{"compound": "LiBeAs", "space_group": "P4/nmm, #129", "system": "(100)-oriented surface, film thickness 11.3 Å", "method": "DFT-PBEsol", "remark": "doubtful: it includes the strain energy of another functional's geometry", "surface energy σ [J/m²]": 0.69}
{"compound": "orthorhombic tridymite (SiO2)", "space_group": "C2221", "system": "(110) surface, 4.4 Å film", "method": "DFT-PBEsol", "surface energy σ [J/m²]": 0.57, "experimental value": "SiO2 (amorphous): mean surface energy = 0.27 J/m² (surface enthalpy)"}
{"compound": "YPtCu4", "space_group": "F-43m, #216", "system": "neutral Cu-on-Y antisite, calculated in a cell of 24 atoms", "method": "DFT-PBEsol", "mean density of states in a window of roughly ±0.4 eV centred on E_F [states/eV per atom]": 0.414}
{"compound": "BiSbTe3", "space_group": "R3m", "method": "PBE+D3(BJ)", "V/N [Å3/atom]": 32.3}